DFT results

| Crystal | Space group | Case | Method | Theoretical band-gap energy [eV] |
|---|---|---|---|---|
| AlBN2 | P-4m2 | at 6 GPa | LDA | 2.56 |